Simulation summary

We ran r2SCAN+rVV10 on monoclinic (P21/c) ZrO2 with La on 6.25% of the cation sites and compensating vacancies on 1.56% of the O sites (clamped to the polar phase's (001) plane at +2% biaxial strain, in its own lowest orientation, one quasi-random Zr30La2O63 cell) and found that its mean bond length of La is 2.359 Å.